Task: estimate the DFT (r2SCAN) result for the PdCa$_{4}$O$_{6}$(10-11) surface in R-3c, No. 167 (top layer O, then 2 Ca, from the bulk band edges).
Answer: ionisation energy 4.1 eV

Task: estimate the hybrid DFT (HSE06) result for the TiTl$_{2}$O$_{3}$(100) surface in Pnma, No. 62 (top layer O, then TlO, from the bulk band edges).
Answer: ionisation energy 5.3 eV

Task: estimate the DFT (r2SCAN) result for the (110) surface of NiIn2S4 in Imma (ending in half a plane of In over S, from the bulk band edges).
Answer: ionisation energy 5.4 eV

Task: estimate the r2SCAN+rVV10 result for the (0001) surface of CdI2-type GeI2 in P-3m1 (ending in I over Ge, from the bulk band edges).
Answer: ionisation energy 5.9 eV

Task: estimate the hybrid DFT (HSE06) result for the SnAu$_{3}$P$_{7}$(010) surface in P2$_{1}$/m, No. 11 (top layer AuSnP, then Au, from the bulk band edges).
Answer: ionisation energy 4.5 eV

Q: What does hybrid DFT (HSE06) give for the (100) surface of BaCuV2O7 in Pnma (ending in O over O and V, from the bulk band edges)?
A: The ionisation energy is 9.5 eV.

Task: estimate the r2SCAN+rVV10 result for the MgCa$_{3}$Te$_{4}$(001) surface in P4/mmm, No. 123 (top layer CaTe, then CaTe and CaTe, from the bulk band edges).
Answer: ionisation energy 4.6 eV

Task: estimate the hybrid DFT (HSE06) result for the SmRb$_{3}$P$_{2}$S$_{8}$(001) surface in P2$_{1}$, No. 4 (top layer Rb, then S, from the bulk band edges) (remark: 4f levels left out).
Answer: ionisation energy 5.1 eV